DFT results

SiO₂(101) (α-cristobalite, single SiOH: 4.9 nm⁻²), surface O atom (bonded to Si, and to Ga of the adsorbate; 0.4 Å below the adsorbate-free surface's top heavy atom) beside the adsorbed product of the step O-GaMe2* + NH3 → O-GaMe(NH2)* + CH4 (earlier: GaMe3 binds at O-H and loses Me as CH4), coverage 0.61 per nm² by HSE06 ΔSCF on r²SCAN+rVV10 geometries (remark: its lab check passed, but had no case like this; the product may have lower forms) → O 1s BE (vs. E_vac of the adsorbate-free surface, one-point calibration to experiment) 536.88 eV, O 1s BE shift from the substrate signal -1.07 eV
monoclinic HfO2(001) between Ti3AlC(001) electrodes, O atom (bonded to 2 Hf at 2.02 to 2.05 Å and 1 Y at 2.27 Å; bonded to the added Y; 4.8 Å into the monoclinic HfO2(001) from the electrode's outer plane) at Y on Hf's site (2.9 Å into the monoclinic HfO2(001) from the electrode's outer plane) in a stack by PBEsol ΔSCF on r²SCAN geometries (remark: atoms' shifts narrowly missed their lab check; one small model of the interface; the stack's own moments are left out; the oxide's binding energies are probably too high) → O 1s CEBE (zero at EF, scale calibrated to one measured line) 531.23 eV
hydroxylated β-Ga2O3(010), with 5.8 terminal OH and 5.8 bridging OH per nm², surface O atom (bonded to H and Ga, and to Ti of the adsorbate; accepting an H bond from O, donating an H bond to O; 0.6 Å below the adsorbate-free surface's top heavy atom) beside the adsorbed product of the step O-H* + Ti(NMe2)4 → O-Ti(NMe2)3* + HNMe2, coverage 0.73 per nm² by PBEsol ΔSCF on r²SCAN+rVV10 geometries (remark: its lab check passed, but had no case like this; the product may have lower forms) → O 1s BE (vs. E_vac of the adsorbate-free surface, one-point calibration to experiment) 536.38 eV, O 1s BE shift from the substrate signal 0.61 eV
bare α-Al2O3(0001), O atom (bonded to W, and to Al of the surface) of intact adsorbed WOCl4, coverage 0.73 per nm² by HSE06 ΔSCF on r²SCAN+rVV10 geometries (remark: its lab check passed, but had no case like this; partly dissociated, with a bond stretched by over 18%; at best metastable, as a reacted form is lower; a bond of the surface opens; less sure, as electrons probably drifted into a level that the hole pulls down) → O 1s BE (vs. E_vac of the adsorbate-free surface, one-point calibration to experiment) 537.60 eV, O 1s BE shift from the substrate signal 2.37 eV
amorphous InGaZnO4 with 6.9 OH per nm², surface O atom (bonded to Ga, and to Zr of the adsorbate; 0.1 Å above the adsorbate-free surface's top heavy atom) beside the adsorbed product of the step O-H* + O-Zr(NEtMe)3* → (O)2Zr(NEtMe)2* + HNEtMe (earlier: Zr(NEtMe)4 binds at O-H and loses NEtMe as HNEtMe), coverage 0.86 per nm² by PBEsol ΔSCF on r²SCAN+rVV10 geometries (remark: its lab check passed, but had no case like this; one small patch, and a learned potential made the glass; the surface is metastable, as it has a lower form; the product may have lower forms) → O 1s BE (vs. E_vac of the adsorbate-free surface, one-point calibration to experiment) 535.11 eV, O 1s BE shift from the substrate signal 0.46 eV
hydroxylated monoclinic HfO₂(1̄11) surface (2.3 terminal OH/nm², 2.3 bridging OH/nm²), surface O atom (bonded to Hf, and to P of the adsorbate; 0.1 Å above the adsorbate-free surface's top heavy atom) beside reacted PCl3 (split into Cl2P (on Hf and O) and Cl (on Hf)), coverage 0.76 per nm² by HSE06 ΔSCF on r²SCAN+rVV10 geometries (remark: its lab check passed, but had no case like this; other products may be lower) → O 1s BE (vs. E_vac of the adsorbate-free surface, one-point calibration to experiment) 536.64 eV, O 1s BE shift from the substrate signal 1.44 eV
bare rutile TiO2(110), O atom (in C5HF6O2; bonded to C, and to Ti of the surface; one of 2 alike) of reacted hexafluoroacetylacetone (enol) (split into C5HF6O2 (on Ti) and H (on O)), coverage 0.87 per nm² by HSE06 ΔSCF on r²SCAN+rVV10 geometries (remark: its lab check passed, but had no case like this; other products may be lower) → O 1s BE (vs. E_vac of the adsorbate-free surface, one-point calibration to experiment) 537.78 eV, O 1s BE shift from the substrate signal 1.64 eV
NH₂- and NH-covered beta-phase Si₃N₄(0001) (6.0 and 6.0 per nm², respectively), O atom (in C6H14O3V; bonded to V) of the adsorbed product of the step N-H* + VO(OiPr)3 → N-VO(OiPr)2* + iPrOH, coverage 0.67 per nm² by PBEsol ΔSCF on r²SCAN+rVV10 geometries (remark: its lab check passed, but had no case like this; the product may have lower forms; less sure, as electrons probably drifted into a level that the hole pulls down) → O 1s BE (vs. E_vac of the adsorbate-free surface, one-point calibration to experiment) 534.88 eV
hydroxylated (001) surface of monoclinic ZrO₂ with 7.5 bridging OH groups per nm², surface O atom (bonded to 2 Zr, and to Hf of the adsorbate; 0.7 Å below the adsorbate-free surface's top heavy atom; one of 2 alike) beside the adsorbed product of the step O-Hf(NMe2)3* + H2O → O-Hf(NMe2)2(OH)* + HNMe2 (earlier: Hf(NMe2)4 binds at O-H and loses NMe2 as HNMe2), coverage 0.93 per nm² by PBEsol ΔSCF on r²SCAN+rVV10 geometries (remark: its lab check passed, but had no case like this; the product may have lower forms) → O 1s BE (vs. E_vac of the adsorbate-free surface, one-point calibration to experiment) 534.76 eV, O 1s BE shift from the substrate signal -0.37 eV
TiN(001)–monoclinic HfO₂(010)–TiN(001) sandwich structure, O atom (bonded to 1 Al at 1.84 Å and 2 Hf at 2.07 to 2.19 Å; bonded to the added Al; 2.2 Å into the monoclinic HfO2(010) from the electrode's outer plane) at Al on Ti's site (0.4 Å outside the electrode's outer plane) in a stack by r²SCAN ΔSCF (remark: atoms' shifts narrowly missed their lab check; one small model of the interface; the stack has a lower, rebuilt form; the oxide's binding energies are probably too high) → O 1s CEBE (zero at EF, scale calibrated to one measured line) 530.72 eV
OH/H-terminated Ge(100)-(2×1) (one of each per dimer, all OH on the same side of the dimer row), surface O atom (bonded to Ge, and to Zn of the adsorbate; level with the adsorbate-free surface's top heavy atom) beside the adsorbed product of the step O-H* + ZnEt2 → O-ZnEt* + C2H6, coverage 0.78 per nm² by r²SCAN ΔSCF on r²SCAN+rVV10 geometries (remark: its lab check passed, but had no case like this; the product may have lower forms) → O 1s BE (vs. E_vac of the adsorbate-free surface, one-point calibration to experiment) 534.28 eV
ZnO(0001) (wurtzite, hydroxylated, 5.6 bridging OH/nm²), surface O atom (bonded to H and 2 Zn; donating an H bond to O; 0.2 Å above the adsorbate-free surface's top heavy atom) beside the adsorbed product of the step O-ZnEt* + H2O2 → O-Zn(OEt)* + H2O (earlier: ZnEt2 binds at O-H and loses Et as C2H6), coverage 0.92 per nm² by r²SCAN ΔSCF on r²SCAN+rVV10 geometries (remark: its lab check passed, but had no case like this; the slab has an unscreened polarization field; the slab's own field lowers the top's lines by roughly 0.2 eV against the substrate's; the product may have lower forms) → O 1s BE (vs. E_vac of the adsorbate-free surface, one-point calibration to experiment) 533.32 eV, O 1s BE shift from the substrate signal 0.04 eV, O 1s CLS in the initial-state approximation, relative to the substrate peak -0.69 eV
hydroxylated hexagonal La2O3(0001), with 10.0 OH per nm², surface O atom (bonded to 3 La, and to Hf of the adsorbate; 0.3 Å below the adsorbate-free surface's top heavy atom) beside the adsorbed product of the step O-Hf(NEtMe)3* + H2O → O-Hf(NEtMe)2(OH)* + HNEtMe (earlier: Hf(NEtMe)4 binds at O-H and loses NEtMe as HNEtMe), coverage 0.83 per nm² by HSE06 ΔSCF on r²SCAN+rVV10 geometries (remark: its lab check passed, but had no case like this; one of several forms of this termination; the surface is metastable, as it has a lower form; the product may have lower forms; a little less sure, as it converged slowly) → O 1s BE (vs. E_vac of the adsorbate-free surface, one-point calibration to experiment) 532.41 eV
clean AlN(101̄0), O atom (in C12H10Co2O6; bonded to C, and to Al of the surface; O-C 1.28 Å, O-surface Al 1.88 Å; one of 3 alike) of reacted dicobalt hexacarbonyl tert-butylacetylene (rearranged), coverage 0.59 per nm² by HSE06 ΔSCF on r²SCAN+rVV10 geometries (remark: its lab check passed, but had no case like this; other products may be lower) → O 1s BE (vs. E_vac of the adsorbate-free surface, one-point calibration to experiment) 537.01 eV
Si₀.₅Ge₀.₅(100) with OH and H coadsorbed at the Si and Ge sites, respectively, of every dimer, on alternate sides of the row, surface O atom (bonded to H, and to Si of the adsorbate; donating an H bond to O; 0.3 Å above the adsorbate-free surface's top heavy atom) beside reacted SiHCl3 (split into Cl3HOSi (with OH from the slab, with no bond to the surface) and H (on Si)), coverage 0.82 per nm² by PBEsol ΔSCF on r²SCAN+rVV10 geometries (remark: its lab check passed, but had no case like this; one random arrangement of the alloy; other products may be lower) → O 1s BE (vs. E_vac of the adsorbate-free surface, one-point calibration to experiment) 536.87 eV
clean MgO(100), surface O atom (bonded to 5 Mg, and to Ti of the adsorbate; 0.2 Å above the adsorbate-free surface's top heavy atom) beside the adsorbed product of the step TiCl4 → TiCl3* + Cl*, coverage 0.71 per nm² by PBEsol ΔSCF on r²SCAN+rVV10 geometries (remark: its lab check passed, but had no case like this; the product may have lower forms) → O 1s BE (vs. E_vac of the adsorbate-free surface, one-point calibration to experiment) 534.69 eV, O 1s BE shift from the substrate signal 0.65 eV
clean Cu(100), O atom (in C5O5W; bonded to C; one of 5 alike) of reacted W(CO)6 (split into C5O5W (on Cu) and CO (on Cu)), coverage 0.99 per nm² by PBEsol ΔSCF on r²SCAN+rVV10 geometries (remark: its lab check passed, but had no case like this; other products may be lower) → BE(O 1s) relative to the Fermi edge with single-line experimental calibration 532.12 eV
pristine bixbyite-type In₂O₃(111), surface O atom (bonded to 3 In, and to Hf of the adsorbate; 0.2 Å above the adsorbate-free surface's top heavy atom) beside intact adsorbed HfCl4, coverage 0.56 per nm² by r²SCAN ΔSCF on r²SCAN+rVV10 geometries (remark: its lab check passed, but had no case like this; partly dissociated, with a bond stretched by over 18%; at best metastable, as a reacted form is lower) → O 1s BE (vs. E_vac of the adsorbate-free surface, one-point calibration to experiment) 535.63 eV, O 1s BE shift from the substrate signal 0.69 eV, O 1s CLS in the initial-state approximation, relative to the substrate peak 0.43 eV, relaxation contribution to the O 1s chemical shift with respect to the substrate peak 0.26 eV